Computed values

Q: What does r²SCAN+rVV10 give for GeSe/WS2 bilayer?
A: The binding energy Eb is 19.30 meV Å⁻², the interlayer distance d is 3.302 Å and the potential step due to the interface dipole is -0.004 eV.

Task: estimate the r²SCAN+rVV10 result for CoAl(110)/Al-terminated Ti2AlC(0001) (211 MAX structure).
Answer: W_sep 3.52 J/m2, adhesion energy Wad (capped at twice the metal's surface energy) 3.52 J/m2, θc 72 deg and equilibrium interfacial distance d0 2.08 Å